Simulation summary

When Ga₂InScO₆ [P-3m1, No. 164] is calculated with DFT (PBE), the elastic stiffness constant C13 is 124.3 GPa, the elastic stiffness constant C33 is 249.7 GPa, the elastic stiffness constant C44 is 93.91 GPa, the Hill-averaged Poisson ratio is 0.307, the v_L (polycrystal) is 7.021 km/s and the S-wave velocity of the polycrystalline material is 3.706 km/s.
We ran DFT (PBEsol) on PbGe₂C₃ [P3m1, No. 156] and found that its elastic stiffness constant C13 is 56.15 GPa, its elastic stiffness constant C33 is 350.8 GPa, its elastic stiffness constant C44 is 88.92 GPa, its Hill-averaged Poisson ratio is 0.211, its v_L (polycrystal) is 6.059 km/s and its S-wave velocity of the polycrystalline material is 3.665 km/s.